Calculated properties

Q: What does r2SCAN molecular dynamics give for the recoil ejection of SiCl from the surface of Si(111) with one chemisorbed chlorine atom on every atop site (kick 25° from the outward normal at a random open azimuth to the group SiCl as a whole, which has 3 Si-Si bonds to the surface and whose Si lies 2.06 Å below the highest atom, 1.15 nm² cell at 0 K, one trajectory after a recoil of 9.819 eV)?
A: The sphere-integrated magnetic moment on the SiCl fragment after 11.27 fs is 0.00 μB, the sphere-integrated magnetic moment on the SiCl fragment after 21.69 fs is 0.00 μB, the sphere-integrated magnetic moment on the SiCl fragment after 37.35 fs is 0.00 μB, the sphere-integrated magnetic moment on the SiCl fragment after 54.16 fs is 0.00 μB, the sphere-integrated magnetic moment on the SiCl fragment after 71.31 fs is 0.00 μB and the sphere-integrated magnetic moment on the SiCl fragment after 92.53 fs is 0.00 μB.